Relaxed structures from a DFT study of Mn on In's site at the In core of the Lomer edge dislocation in InP (F-43m)

They can include metastable forms and reference structures, such as a clean host or a free molecule. Learned potentials proposed many of the starting structures, and made any amorphous part.

The defect in the dipole's cell (In279MnP280, charge -1, net moment 5 μB), relaxed in r2SCAN:
560
Lattice="20.6708 -20.9767 -2.0937 20.6722 20.9767 2.0832 0 0 16.707" pbc="T T T"
In 16.342 -0.886 -0.056
In 20.704 -18.763 -0.005
P 22.861 -17.262 -0.006
P 18.729 -17.21 -0.005
In 21.261 -12.773 -0.006
In 25.395 -12.804 -0.007
In 17.207 -12.642 -0.004
In 13.131 -12.443 -0.004
P 23.347 -11.263 -0.007
P 27.553 -11.348 -0.007
P 19.283 -11.201 -0.005
P 11.021 -11.092 -0.003
P 15.231 -11.094 -0.005
In 8.956 -6.913 -0.003
In 13.103 -6.902 -0.01
In 17.189 -6.824 -0.004
In 21.198 -6.738 -0.006
In 25.352 -6.733 -0.008
In 29.58 -6.652 -0.008
In 33.804 -6.654 -0.009
P 11.024 -5.532 -0.006
P 6.936 -5.43 -0.004
P 15.118 -5.419 -0.017
P 19.131 -5.228 -0.008
P 23.237 -5.223 -0.009
P 27.414 -5.175 -0.008
P 35.972 -5.176 -0.009
P 31.693 -5.061 -0.008
In 9.672 -1.219 -0.006
In 12.413 -1.223 -0.01
In 1.573 -0.767 0
In 5.735 -0.845 -0.002
In 20.469 -0.772 -0.015
In 24.679 -0.736 -0.008
In 38.703 -0.735 -0.01
In 28.961 -0.647 -0.008
In 34.419 -0.646 -0.009
P 20.232 -20.21 2.083
In 23.124 -15.785 2.082
In 19.002 -15.742 2.083
P 21.111 -14.251 2.083
P 25.281 -14.314 2.082
P 17.117 -14.079 2.084
In 19.295 -9.752 2.083
In 23.362 -9.76 2.082
In 27.545 -9.797 2.081
In 11.026 -9.683 2.084
In 15.217 -9.688 2.084
P 8.922 -8.321 2.086
P 13.124 -8.314 2.081
P 17.272 -8.252 2.083
P 25.451 -8.255 2.081
P 21.316 -8.22 2.082
P 29.622 -8.207 2.081
In 11.027 -4.123 2.083
In 7.072 -4.013 2.085
In 14.991 -4.015 2.08
In 18.896 -3.767 2.081
In 23.01 -3.739 2.081
In 27.258 -3.662 2.081
In 36.126 -3.663 2.079
In 31.691 -3.51 2.08
P 9.077 -2.571 2.083
P 12.978 -2.579 2.083
P 5.259 -2.278 2.087
P 16.795 -2.277 2.076
P 20.881 -2.222 2.081
P 25.045 -2.207 2.081
P 38.342 -2.207 2.079
P 29.363 -2.115 2.081
P 34.023 -2.116 2.08
In 8.512 2.007 2.085
In 13.557 1.988 2.071
In 4.215 2.18 2.087
In 17.834 2.165 2.074
In 22.009 2.207 2.08
In 26.101 2.25 2.081
In 37.284 2.252 2.079
In 29.916 2.759 2.081
In 33.468 2.762 2.08
P 11.024 3.203 2.084
P 6.461 3.608 2.087
P 15.591 3.607 2.083
P 19.854 3.711 2.082
P 23.984 3.763 2.082
P 27.809 4.071 2.081
P 35.577 4.073 2.08
P 31.691 4.474 2.08
In 8.942 8.008 2.087
In 13.1 8.001 2.084
In 17.321 8.165 2.083
In 21.452 8.195 2.08
In 25.507 8.328 2.081
In 29.585 8.533 2.081
P 11.023 9.604 2.086
P 15.162 9.624 2.085
P 19.369 9.711 2.084
P 23.43 9.771 2.081
P 27.482 9.878 2.082
In 25.532 14.147 2.081
In 17.36 14.238 2.084
In 21.518 14.235 2.083
P 23.592 15.75 2.082
P 19.48 15.75 2.083
In 20.704 -18.763 4.172
P 22.861 -17.261 4.171
P 18.729 -17.21 4.172
In 21.261 -12.773 4.171
In 25.395 -12.805 4.17
In 17.206 -12.642 4.173
In 13.13 -12.443 4.174
P 23.347 -11.264 4.17
P 27.553 -11.348 4.169
P 19.283 -11.201 4.172
P 11.022 -11.089 4.174
P 15.23 -11.094 4.173
In 8.954 -6.913 4.175
In 13.097 -6.91 4.173
In 17.19 -6.829 4.173
In 21.2 -6.741 4.171
In 25.354 -6.735 4.17
In 29.58 -6.653 4.169
In 33.804 -6.654 4.168
P 11.023 -5.531 4.174
P 6.935 -5.431 4.175
P 15.114 -5.431 4.173
P 19.129 -5.229 4.172
P 23.238 -5.225 4.171
P 27.415 -5.175 4.169
P 35.972 -5.177 4.168
P 31.693 -5.061 4.169
In 9.663 -1.224 4.174
In 12.403 -1.23 4.174
In 16.327 -0.856 4.172
In 1.572 -0.767 4.176
In 5.733 -0.846 4.176
In 20.474 -0.773 4.172
In 24.682 -0.737 4.17
In 38.703 -0.735 4.167
In 28.963 -0.647 4.169
In 34.419 -0.646 4.168
P 7.941 0.617 4.175
P 14.117 0.614 4.173
P 3.757 0.735 4.176
P 18.294 0.734 4.172
P 22.484 0.765 4.171
P 26.699 0.828 4.17
P 36.688 0.829 4.167
P 30.577 1.376 4.169
P 32.81 1.378 4.169
In 11.024 4.793 4.174
In 6.655 5.101 4.175
In 15.393 5.092 4.173
In 19.591 5.182 4.172
In 23.711 5.229 4.171
In 27.696 5.508 4.17
In 35.69 5.51 4.168
In 31.693 5.83 4.169
P 8.922 6.441 4.175
P 13.125 6.437 4.174
P 17.436 6.66 4.173
P 21.603 6.722 4.171
P 25.596 6.894 4.17
P 29.588 7.139 4.17
P 33.798 7.139 4.168
In 11.022 11.166 4.174
In 15.168 11.173 4.173
In 19.354 11.212 4.172
In 23.42 11.219 4.17
In 27.499 11.285 4.17
P 17.265 12.718 4.173
P 25.444 12.723 4.17
P 13.095 12.768 4.174
P 21.402 12.756 4.171
In 19.703 17.237 4.172
In 23.824 17.213 4.171
P 21.837 18.755 4.171
P 20.232 -20.21 6.26
In 23.123 -15.785 6.26
In 19.001 -15.742 6.26
P 21.11 -14.251 6.26
P 25.279 -14.313 6.259
P 17.117 -14.079 6.261
In 19.295 -9.752 6.261
In 23.362 -9.76 6.259
In 27.546 -9.797 6.258
In 11.026 -9.683 6.264
In 15.217 -9.687 6.262
P 8.922 -8.321 6.264
P 13.124 -8.313 6.266
P 17.272 -8.252 6.262
P 25.451 -8.256 6.259
P 21.316 -8.22 6.26
P 29.621 -8.207 6.257
In 11.027 -4.123 6.265
In 7.072 -4.013 6.264
In 14.991 -4.015 6.266
In 18.896 -3.768 6.263
In 23.01 -3.739 6.261
In 27.258 -3.662 6.258
In 36.126 -3.663 6.256
In 31.69 -3.51 6.257
P 9.077 -2.571 6.265
P 12.978 -2.579 6.265
P 5.259 -2.278 6.265
P 16.795 -2.277 6.268
P 20.881 -2.222 6.262
P 25.045 -2.208 6.26
P 38.342 -2.208 6.255
P 29.363 -2.115 6.258
P 34.023 -2.116 6.256
In 8.512 2.007 6.265
In 13.557 1.989 6.276
In 4.215 2.18 6.265
In 17.834 2.165 6.269
In 22.009 2.207 6.262
In 26.101 2.25 6.26
In 37.284 2.252 6.255
In 29.916 2.759 6.258
In 33.468 2.762 6.257
P 11.024 3.203 6.264
P 6.461 3.609 6.264
P 15.591 3.606 6.263
P 19.854 3.711 6.261
P 23.984 3.763 6.26
P 27.809 4.071 6.258
P 35.577 4.073 6.256
P 31.692 4.474 6.257
In 8.942 8.008 6.262
In 13.101 8.001 6.263
In 17.321 8.165 6.262
In 21.452 8.195 6.262
In 25.507 8.329 6.259
In 29.586 8.534 6.258
P 11.023 9.604 6.262
P 15.162 9.624 6.262
P 19.369 9.711 6.261
P 23.431 9.772 6.26
P 27.482 9.879 6.259
In 25.531 14.146 6.258
In 17.36 14.238 6.261
In 21.518 14.235 6.26
P 23.592 15.749 6.26
P 19.48 15.75 6.26
In 20.703 -18.763 8.348
P 22.859 -17.262 8.348
P 18.728 -17.21 8.348
In 21.26 -12.772 8.348
In 25.394 -12.804 8.347
In 17.206 -12.642 8.35
P 23.346 -11.262 8.348
P 27.552 -11.347 8.346
P 19.283 -11.201 8.35
In 17.189 -6.824 8.35
In 21.198 -6.738 8.349
In 25.352 -6.734 8.347
In 29.579 -6.652 8.346
In 33.804 -6.654 8.345
P 27.414 -5.175 8.347
P 35.972 -5.177 8.345
P 31.693 -5.061 8.346
In 24.679 -0.736 8.349
In 38.703 -0.735 8.344
In 28.961 -0.647 8.347
In 34.419 -0.646 8.345
P 26.697 0.827 8.348
P 36.688 0.829 8.344
P 30.576 1.376 8.346
P 32.809 1.378 8.345
In 27.695 5.507 8.347
In 35.69 5.51 8.345
In 31.693 5.83 8.346
P 17.434 6.659 8.35
P 25.594 6.893 8.347
P 29.587 7.138 8.346
P 33.797 7.139 8.345
In 19.354 11.212 8.35
In 23.421 11.22 8.348
In 27.499 11.285 8.347
P 17.264 12.718 8.35
P 25.444 12.724 8.347
P 21.402 12.756 8.349
In 19.703 17.237 8.349
In 23.824 17.213 8.348
P 21.837 18.755 8.348
In 13.131 -12.443 8.351
P 11.021 -11.092 8.351
P 15.231 -11.094 8.351
In 8.956 -6.913 8.353
In 13.104 -6.902 8.357
P 11.024 -5.531 8.354
P 6.936 -5.43 8.353
P 15.118 -5.419 8.364
P 19.131 -5.227 8.352
P 23.237 -5.224 8.35
In 9.672 -1.219 8.353
In 12.413 -1.223 8.359
In 16.342 -0.887 8.401
In 1.573 -0.767 8.353
In 5.735 -0.844 8.353
In 20.469 -0.772 8.358
P 7.942 0.617 8.354
P 14.13 0.616 8.367
P 3.757 0.734 8.353
P 18.292 0.731 8.355
P 22.482 0.764 8.35
In 11.017 4.799 8.352
In 6.653 5.101 8.352
In 15.393 5.089 8.358
In 19.586 5.173 8.358
In 23.709 5.228 8.35
P 8.917 6.445 8.35
P 13.123 6.437 8.35
P 21.598 6.717 8.35
In 11.021 11.165 8.351
In 15.168 11.173 8.351
P 13.094 12.768 8.35
P 20.233 -20.211 10.437
In 23.122 -15.785 10.436
In 19.001 -15.742 10.437
P 21.11 -14.25 10.437
P 25.277 -14.312 10.436
P 17.117 -14.079 10.438
In 23.359 -9.757 10.436
In 27.544 -9.797 10.435
In 11.025 -9.684 10.44
In 15.22 -9.685 10.439
In 19.294 -9.748 10.438
P 8.921 -8.322 10.44
P 13.123 -8.317 10.441
P 25.45 -8.255 10.436
P 17.273 -8.248 10.44
P 21.314 -8.217 10.439
P 29.621 -8.207 10.434
In 11.034 -4.119 10.443
In 7.079 -4.008 10.441
In 15.032 -3.973 10.449
In 18.863 -3.745 10.43
In 22.999 -3.732 10.438
In 27.254 -3.66 10.435
In 36.126 -3.663 10.433
In 31.689 -3.509 10.434
P 9.084 -2.566 10.444
P 12.985 -2.579 10.444
P 5.262 -2.277 10.442
P 20.872 -2.222 10.445
P 25.041 -2.208 10.437
P 38.342 -2.207 10.432
P 29.361 -2.115 10.435
P 34.023 -2.116 10.433
In 8.511 2.013 10.442
In 4.214 2.18 10.442
In 22 2.204 10.444
In 26.097 2.249 10.437
In 37.283 2.252 10.432
In 29.914 2.759 10.434
In 33.467 2.762 10.434
P 11.008 3.211 10.437
P 6.456 3.609 10.441
P 15.584 3.6 10.438
P 19.837 3.694 10.442
P 23.978 3.76 10.437
P 27.807 4.07 10.435
P 35.576 4.073 10.433
P 31.69 4.474 10.434
In 8.941 8.009 10.44
In 13.099 8 10.44
In 17.32 8.163 10.439
In 21.452 8.196 10.437
In 25.507 8.329 10.435
In 29.585 8.533 10.434
P 11.022 9.604 10.439
P 15.161 9.623 10.438
P 19.368 9.71 10.438
P 23.43 9.772 10.436
P 27.482 9.879 10.435
In 25.532 14.147 10.436
In 17.36 14.238 10.438
In 21.518 14.235 10.437
P 23.592 15.75 10.437
P 19.48 15.75 10.437
P 16.814 -2.224 10.532
In 13.535 1.988 10.472
In 17.82 2.13 10.482
In 20.703 -18.763 12.525
P 22.859 -17.262 12.524
P 18.728 -17.21 12.525
In 21.26 -12.772 12.525
In 25.394 -12.804 12.524
In 17.207 -12.642 12.526
In 13.131 -12.442 12.527
P 23.346 -11.262 12.524
P 27.552 -11.347 12.524
P 19.283 -11.2 12.526
P 11.021 -11.092 12.528
P 15.231 -11.094 12.526
In 8.954 -6.913 12.528
In 13.104 -6.902 12.527
In 17.192 -6.815 12.526
In 21.189 -6.729 12.525
In 25.349 -6.732 12.524
In 29.579 -6.652 12.523
In 33.803 -6.654 12.522
P 11.023 -5.534 12.528
P 6.936 -5.429 12.528
P 15.115 -5.421 12.527
P 19.127 -5.213 12.525
P 23.234 -5.223 12.524
P 27.413 -5.175 12.523
P 35.972 -5.176 12.521
P 31.692 -5.061 12.522
In 9.697 -1.211 12.527
In 12.447 -1.192 12.528
Mn 16.254 -0.859 12.527
In 1.575 -0.766 12.53
In 5.742 -0.842 12.529
In 20.408 -0.752 12.525
In 24.666 -0.734 12.524
In 38.704 -0.735 12.52
In 28.958 -0.646 12.523
In 34.419 -0.646 12.522
P 7.95 0.615 12.528
P 14.175 0.631 12.528
P 18.177 0.628 12.525
P 3.76 0.733 12.53
P 22.459 0.749 12.524
P 26.69 0.824 12.524
P 36.688 0.828 12.521
P 30.575 1.376 12.522
P 32.808 1.378 12.522
In 11.013 4.799 12.527
In 6.651 5.102 12.529
In 15.391 5.083 12.527
In 19.588 5.175 12.525
In 23.709 5.228 12.524
In 27.695 5.507 12.523
In 35.69 5.51 12.522
In 31.692 5.83 12.522
P 8.914 6.447 12.528
P 13.122 6.436 12.527
P 17.433 6.657 12.526
P 21.599 6.719 12.525
P 25.594 6.893 12.524
P 29.586 7.137 12.523
P 33.797 7.139 12.522
In 11.021 11.166 12.528
In 15.167 11.173 12.527
In 19.353 11.212 12.526
In 23.421 11.22 12.524
In 27.499 11.284 12.524
P 17.264 12.718 12.526
P 25.444 12.724 12.524
P 13.094 12.768 12.527
P 21.402 12.756 12.525
In 19.704 17.238 12.526
In 23.827 17.215 12.525
P 21.839 18.755 12.525
P 16.815 -2.224 14.52
P 20.232 -20.21 14.614
In 23.123 -15.785 14.613
In 19.001 -15.742 14.614
P 21.11 -14.251 14.613
P 25.279 -14.313 14.612
P 17.117 -14.079 14.614
In 23.36 -9.757 14.612
In 27.545 -9.797 14.612
In 11.025 -9.684 14.615
In 15.22 -9.685 14.614
In 19.294 -9.749 14.614
P 8.921 -8.322 14.616
P 13.123 -8.317 14.613
P 25.45 -8.255 14.612
P 17.273 -8.248 14.613
P 21.314 -8.217 14.611
P 29.621 -8.207 14.611
In 11.034 -4.119 14.612
In 7.078 -4.008 14.616
In 15.032 -3.972 14.605
In 18.864 -3.745 14.621
In 22.999 -3.732 14.611
In 27.254 -3.66 14.611
In 36.126 -3.663 14.61
In 31.689 -3.509 14.61
P 9.084 -2.566 14.611
P 12.985 -2.579 14.611
P 5.262 -2.277 14.616
P 20.872 -2.222 14.605
P 25.041 -2.208 14.611
P 38.342 -2.208 14.609
P 29.361 -2.115 14.611
P 34.023 -2.116 14.61
In 8.51 2.013 14.615
In 13.532 1.989 14.582
In 17.82 2.13 14.569
In 4.213 2.18 14.618
In 21.999 2.204 14.605
In 26.096 2.249 14.611
In 37.283 2.252 14.609
In 29.914 2.759 14.611
In 33.467 2.762 14.61
P 11.008 3.211 14.618
P 6.456 3.61 14.617
P 15.583 3.6 14.615
P 19.837 3.694 14.608
P 23.978 3.759 14.612
P 27.806 4.07 14.611
P 35.576 4.073 14.61
P 31.69 4.474 14.611
In 8.941 8.009 14.617
In 13.099 8 14.614
In 17.32 8.163 14.613
In 21.452 8.195 14.612
In 25.507 8.328 14.612
In 29.585 8.532 14.611
P 11.022 9.604 14.616
P 15.16 9.623 14.615
P 19.367 9.71 14.614
P 23.43 9.772 14.612
P 27.482 9.878 14.612
In 25.533 14.148 14.612
In 17.36 14.238 14.615
In 21.518 14.236 14.613
P 23.592 15.75 14.613
P 19.48 15.751 14.614
P 7.942 0.617 16.703
P 14.129 0.616 16.686
P 3.757 0.734 16.706
P 18.292 0.731 16.695
P 22.482 0.764 16.699
P 26.697 0.827 16.7
P 36.688 0.829 16.697
P 30.576 1.376 16.699
P 32.809 1.378 16.699
In 11.017 4.8 16.704
In 6.653 5.101 16.705
In 15.393 5.089 16.694
In 19.586 5.173 16.692
In 23.708 5.228 16.699
In 27.695 5.507 16.699
In 35.69 5.51 16.698
In 31.692 5.83 16.699
P 8.917 6.445 16.706
P 13.123 6.437 16.704
P 17.434 6.659 16.702
P 21.598 6.717 16.699
P 25.594 6.893 16.7
P 29.586 7.137 16.7
P 33.798 7.139 16.698
In 11.021 11.166 16.704
In 15.167 11.173 16.703
In 19.353 11.212 16.702
In 23.421 11.22 16.7
In 27.499 11.284 16.7
P 17.264 12.718 16.703
P 25.444 12.724 16.7
P 13.094 12.768 16.704
P 21.402 12.756 16.702
In 19.704 17.237 16.702
In 23.827 17.215 16.701
P 21.839 18.755 16.702
